Computed values

According to PBEsol, rhombohedral magnesium yttrium chromium sulfide Mg2Y3CrS8 in R-3m has a maximum site-projected spin moment of 2.805 μB. According to r²SCAN+rVV10, the (100) β-RbCrCl3 surface (18.0 Å film) (remark: not the ground state) has a maximum site-projected spin moment of 3.584 μB.